At the TASK level, a C dangling bond (backed by three Si, a C adatom over a second-layer C) with added F near the interface of nitrided SiO2 on the polar faces of 4H-SiC (0.4 Å into the amorphous SiO2 from interface 1, the Si face, (0001), of 4H-SiC against nitrided SiO2) (remark: one site in one model; shallow levels aren't counted; a lower structure may be missing) shows an energetically favored charge state across the whole 4H-SiC bandgap of 0.00 e.